{"formula": "reaction Ru(C2H5)(Cp)* → Ru(Cp)* + C2H5* on Ru(10-11)", "xc": "rev-vdW-DF2", "remark": "the barrier may be too low, as DFT didn't follow the whole path; the barrier may be far too high, as the path may not begin at the reactant's lowest pose", "r(Ru···C) of the scissile bond in the transition structure [Å]": 2.78, "transition-state imaginary-mode wavenumber with immobile slab atoms, sign dropped [cm-1]": 51, "net atomic Bader charges summed over the adsorbate in the transition state [e]": -0.51, "ZPE correction to the forward barrier [eV]": -0.04}